Calculated properties

Within DFT (r2SCAN), RhAuZn4 in Immm, No. 71 is found to have a Re ε_r at 633 nm wavelength of -2.0 and an imaginary permittivity ε″ at 633 nm of 10.
AuS3O9F3 in P21/c, No. 14 was studied in r2SCAN+rVV10, where its mean Bader atomic volume of gold equals 16.8 Å3, its mean Bader atomic volume of sulfur equals 3.8 Å3, its mean Bader atomic volume of oxygen equals 16.2 Å3 and its mean Bader atomic volume of fluorine equals 15.2 Å3.
KNaIrF6 in P312, No. 149 was studied in DFT (r2SCAN), where its distance between the nearest iridium and fluorine atoms equals 1.95 Å, its distance between the nearest sodium and fluorine atoms equals 2.30 Å and its distance between the nearest potassium and fluorine atoms equals 2.65 Å.
Within DFT (r2SCAN), Y3RhPt2InSn2 in Amm2, No. 38 (remark: metallic, and in good metals electrons carry most of the heat) is found to have a bulk modulus divided by modulus of rigidity of 2.37, a compressional wave velocity of 4.32 km/s, a sound velocity v_T (shear mode) of 2.25 km/s, a Debye velocity of 2.51 km/s, a characteristic Debye temperature Θ of 270 K and a minimum lattice thermal conductivity κ_min of 0.64 W m⁻¹ K⁻¹.
Within DFT (r2SCAN), ScPtAlSi in Cmc21, No. 36 is found to have a mean atomic volume of 16.3 Å3/atom.
Within DFT (r2SCAN), LuHPo in P-6m2, No. 187 is found to have a mean atomic volume of 19.6 Å3/atom.
Within DFT (r2SCAN), Au5GaSn4 in P1, No. 1 is found to have a distance between the nearest gold and gallium atoms of 2.61 Å and a distance between the nearest gold and tin atoms of 2.77 Å.
Na2DyYS4 in P2/m, No. 10 was studied in DFT (r2SCAN), where its enthalpy of formation equals -2.15 eV atom⁻¹.
Within DFT (r2SCAN), Cu3TeS3Br in R3m is found to have a distance between the nearest copper and sulfur atoms of 2.29 Å, a distance between the nearest tellurium and sulfur atoms of 2.42 Å and a distance between the nearest copper and bromine atoms of 2.58 Å.
Within r2SCAN+rVV10, Y6AsTe2Se3 in C2/m, No. 12 is found to have a ħω_p (intraband, unscreened) of 2.94 eV, a minimum principal-axis bare plasma energy ħω_p,min of 2.86 eV, a first (lowest) plasmon energy of 16.43 eV, a −Re(ε)/Im(ε) at a wavelength of 633 nm of 0.41, a solar-weighted absorptance of an optically thick sample of 50 % and a VLT (10 nm film) of 70 %.
Within r2SCAN+rVV10, CsLiMnSe2 in I-4m2, No. 119 is found to have a largest magnetic moment from the spin density integrated over an atomic sphere of 4.20 Bohr magnetons.
Sr4LaY3Te8 in R-3m was studied in r2SCAN+rVV10, where its distance between the nearest yttrium and tellurium atoms equals 3.13 Å, its distance between the nearest lanthanum and tellurium atoms equals 3.20 Å and its distance between the nearest strontium and tellurium atoms equals 3.22 Å.